## clean W(110) surface, surface W atom (bonded to 10 W, and to Cl and Hf of the adsorbate; level with the adsorbate-free surface's top heavy atom) beside reacted HfCp2Cl2 (split into C10H9ClHf (on W), H (on W) and Cl (on W)), θ = 0.88 nm⁻²
r²SCAN ΔSCF on r²SCAN+rVV10 geometries results
remark: its lab check passed, but had no case like this; other products may be lower
E_B(W 4f7/2) (E_F = 0, calibrated to one experimental line): 31.21 eV
XPS chemical shift of W 4f7/2 from the substrate component: -0.18 eV
initial-state contribution to the W 4f7/2 core-level shift relative to the substrate peak: -0.05 eV
W 4f7/2 final-state shift vs. the substrate line: -0.13 eV